DFT results

DFT (r2SCAN) gives NaTlF2 [Pbcm] a formation enthalpy of -2.35 eV per atom.
hybrid DFT (HSE06) predicts that the magnesium beryllium hydride MgBe₂H₆ [C222, orthorhombic] has a formation enthalpy of -0.07 eV per atom.